Simulation summary

SiH2I on the Si-terminated CoSi2(111) surface bearing 1.3 N,N′-diisopropylacetamidinate ligands per nm² (1.49 nm² cell, iPr-amd: N,N'-diisopropylacetamidinate) was studied in RPBE//rev-vdW-DF2 (remark: the same calculation in rev-vdW-DF2 missed its lab check on clean surfaces; the clean surface's cell may differ in width), where its adsorption energy difference from the bare surface (positive if weaker) equals 0.79 eV. Within RPBE//rev-vdW-DF2, HI(ad) on a Mo(110) slab preloaded with 2.3 C5H4Et groups per nm² (1.75 nm² cell) (remark: the same calculation in rev-vdW-DF2 missed its lab check on clean surfaces; an adsorbed state may be short-lived; only a state on top of the layer, and a chemisorbed one may have been missed) is found to have an adsorption energy E_ads (negative = bound) of 0.09 eV. Within HSE06, interstitial H close to the interface of Al2O3 on the In-terminated (001) surface of InAs (0.1 Å into the amorphous Al2O3 from interface 2, the lower cation-terminated (001) face of InAs against Al2O3, bonded to 1 O at charge +1, bonded to 1 O at charge -1, Fermi level at the VBM of InAs, against H2 molecules) (remark: one site in one model; includes a wider rearrangement of the stack; the H stays a proton, with its electrons on the stack's own atoms; a charge may be bound only by the small cell; not checked against measurements) is found to have a defect formation energy in charge state 0 of -0.70 eV. An O atom (bonded to 2 In and 1 Ga; 2.96 Å from the defect) at interstitial H (charge -1; as H on metal; nearest metals In at 1.7 Å, Ga at 1.8 Å, Ga at 2.5 Å, Zn at 3.1 Å and Ga at 3.4 Å) in amorphous InGaZnO_x (In/Ga/Zn molar ratio 1/2/1) was studied in r2SCAN (remark: such values missed their lab check; a learned potential made the glass; usually not the lowest form at this charge; includes a lasting rearrangement of the glass), where its ¹⁷O quadrupolar coupling constant C_Q equals 4.79 MHz and its asymmetry parameter η of the electric field gradient tensor equals 0.38. An O atom (bonded to 3 In; 2.59 Å from the defect) at an O vacancy holding one H (charge +1; as H on metal; the missing O was bonded to 2 In and 2 Ga; nearest metals Ga at 1.9 Å, In at 2.3 Å, Ga at 2.4 Å, In at 2.5 Å and Ga at 3.4 Å) in a-In-Ga-O (cation ratio In:Ga = 3:1) was studied in LAK on r2SCAN geometries (remark: such values missed their lab check; a learned potential made the glass; the structure isn't a minimum in HSE06; includes a lasting rearrangement of the glass), where its ¹⁷O quadrupolar coupling constant C_Q equals 4.43 MHz. an isolated slab with 6 metal-atom layers built from bulk P21/c ZrO2 in the (-111) orientation (bare, doped with 1 Mg for Zr and 1 O vacancy per 44 Å² cell, dopants in the second cation layer) was studied in r2SCAN on r2SCAN+rVV10 geometries (remark: the same calculation in r2SCAN+rVV10 missed its lab check; includes a move of the O vacancy to the surface), where its E_seg, energy with the dopant at the segregated site minus that with it at the film center equals -0.659 eV per Mg. Ga-on-Si substitutional defect near the amorphous SiO2/amorphous InGaZnO4 heterointerface (5.7 Å into the amorphous SiO2 from interface 2, at a site bonded to 4 O) was studied in HSE06 (remark: one site in one model), where its total spin magnetization in charge state 0 equals 1 Bohr magnetons, its nearest-neighbor distance of the Ga atom, to O, charge state 0 equals 1.745 Å, its IAO atomic charge of Ga for the defect in charge state 0 equals 1.25 e and its largest Hirshfeld atomic magnetic moment, on O, in charge state 0 equals 0.49 Bohr magnetons. O_Sb at the Al core of the 30° Shockley partial dislocation in Al1 Sb1 [F-43m, no. 216] (Burgers vector 1/6⟨112⟩, line along ⟨110⟩, glide plane (111), core structure: glide set, with its core atoms paired along the line, one defect per 17.5 Å of line) was studied in r2SCAN, where its nearest-neighbor distance of O at the dislocation core, charge state +1 equals 1.86 Å, its Löwdin atomic charge of O at the dislocation core (defect charge state +1) equals -0.81 e, its distance of the lowest-energy site from the dislocation core centre, charge state +1 equals 3.0 Å and its excess Voronoi volume of its most stable site in the clean dislocation core, for charge state +1 equals 0.3 %. Within RPBE + harmonic transition-state theory on rescaled r2SCAN geometries and vibrations, C hopping between interstitial positions in Al3 Ru2 [I4/mmm, no. 139] (in the fastest direction, along [001], under 1 bar each of CH4 and H2, as if the solution stayed dilute and no compound formed) (remark: not checked against measurements) is found to have a log10 permeability in atoms/(m·s) at 100 °C of -31.2, a log10 permeability in atoms/(m·s) at 400 °C of -4.8 and a log10 permeability in atoms/(m·s) at 800 °C of 7.7. C1 W1 [P-6m2, no. 187] (WC-type structure, under a constant hydrostatic pressure of 4 GPa, in tension along [2-1-10], other stresses relaxed, stress and strain counted from the hydrostatic state) was studied in r2SCAN (remark: not checked against measurements), where its ideal strength in tension (first peak of the true stress vs. strain curve) equals 70.3 GPa and its engineering strain corresponding to the ideal tensile strength equals 25 %. one Nb atom on free-standing monolayer 1H-WSe2 with a vacancy of one W and three of its Se neighbours (cut from the upper face) (where it lands from below) was studied in r2SCAN+rVV10 (remark: this method missed its lab check), where its Δz from the sheet mid-plane (positive upward) equals -0.16 Å. RhCl(PF3)* → Rh(PF3)* + Cl* on Rh(100) was studied in rev-vdW-DF2 (remark: this method puts whole depositions too far uphill; a ligand is bound by another atom than usual), where its energy change of the surface reaction, each species adsorbed on its own equals -0.22 eV. Nb at the Zn position (Nb_Zn) in zincblende ZnS [F-43m, no. 216] was studied in DD-RSH-CAM, where its E_ZPL (electron capture, initial charge +2) equals 3.05 eV, its relaxation energy for electron capture in charge state +2 equals 0.39 eV, its average phonon energy for electron capture in charge state +2 equals 38 meV, its lower bound on the HR factor for electron capture at charge +2 equals 10.2, its classical barrier for nonradiative electron capture in the +2 charge state equals 4.54 eV and its peak emission energy Eem for electron capture at charge +2 (if radiative) equals 2.66 eV. An N atom (bonded to 3 F, and to Hf of the surface) of intact adsorbed NF3 on fluorinated monoclinic HfO2(001) with 7.6 × 10¹⁴ bridging F atoms/cm² (coverage 0.95 per nm²) was studied in r2SCAN ΔSCF on r2SCAN+rVV10 geometries (remark: not checked against measurements; one of several forms of this termination; the surface is metastable, as it has a lower form; at best metastable, as a reacted form is lower; less sure, as electrons probably drifted into a level that the hole pulls down), where its N 1s CLS relative to N coordinated to 3 F in an isolated NF3 molecule equals -0.61 eV and its N 1s final-state shift (screening part only) vs. N bonded to 3 F in NF3(g) equals -1.93 eV. Within HSE06, interstitial C near the interface of SiO2 on 4H-SiC(11-20) (4.6 Å into the amorphous SiO2 from interface 2, bonded to 1 O + 1 Si at charge +2, bonded to 1 O + 2 Si at charge -2) (remark: one site in one model; shallow levels aren't counted; includes a wider rearrangement of the stack; its rebonding leaves an atom further out short of a bond) is found to have a stable charge state in the p-type limit (EF at the top of the 4H-SiC valence band) of 2 e and a lowest-formation-energy charge state at the 4H-SiC conduction band minimum of -1 e. a ferroelectric o-phase (Pca21) Hf0.5Zr0.5O2 (001) layer between two grounded Ti-terminated TiN (111) contacts (8 cation planes thick, ordered alloy, rock-salt TiN strained to fit the film, abrupt single-domain model, polarization counted from cubic fluorite, with 1/2 O removed and 1/2 F added for each outermost cation at its top interface, polarized toward the top interface) was studied in RPBE on r2SCAN+rVV10 geometries (remark: the same calculation in HSE06 missed its lab check), where its n-type Schottky barrier with polarisation pointing away from the interface equals 0.80 eV, its electron Schottky barrier height with polarization pointing toward the interface equals 0.69 eV, its p-type Schottky barrier with polarisation pointing away from the interface equals 3.36 eV and its Schottky barrier for holes ΦBp (P toward the contact) equals 3.47 eV.